Calculated properties

With DFT-r2SCAN, we obtain for PbTiO3 (space group P21/m) (-1.5% biaxial strain in the (100) plane) a lattice constant a of 6.233 Å, a lattice constant b of 3.782 Å, a lattice constant c of 6.578 Å, a density of 6.705 g/cm³, a mean distance to the nearest neighbour of 1.911 Å and a shortest distance from O to its first shell of neighbours of 1.748 Å. Experimentally, unstrained PbTiO3 (P4mm) has a density of 7.78 g/cm³ (ceramic).
With DFT-PBEsol, we obtain for intermetallic TaRuZnNi (space group Pmmm, #47) a volume of 13.5 Å³/atom.
With DFT-HSE06, we obtain for Cu2Al2TeSeS2 (space group P1) a highest zone-centre vibration of the computed cell of 423.0 cm⁻¹ and an energy of mixing from Cu2Al2SeS3 and Cu2Al2Te3Se in the C2 structure of 24.45 meV/atom.
Calculations on magnesium tin bromide (MgSnBr₆) (space group R3̄, #148) with HISS+SOC yield a volume of 28.5 Å³/atom.
Calculations on Mg2Zn2Se3S (space group C2) with PET-OMat-S (machine-learned potential) yield an energy of mixing from MgZnSe2 and MgZnS2 in the I-42d structure of 4.281 meV/atom.
Calculations on indium manganese zinc fluoride (In₂MnZnF₆) (space group Fm3̄m, #225) (+1% biaxial strain in the (110) plane) with MACE-MPA-0 (machine-learned potential) (remark: without LO-TO splitting) yield a highest zone-center phonon of 414 cm-1.
Calculations on calcium rhodium nickel silicide (CaRhNiSi₂) (space group I4̄m2, #119) (+2.4% uniaxial strain along [110]) with DFT-HSE06 yield a volume of 15.9 Å³/atom.
With DFT-PBEsol, we obtain for tin platinum selenide (SnPtSe₄) (space group Imma, #74) (remark: doubtful: the gap is so narrow that the bands may be inverted) an electron effective mass of 0.34 m_e.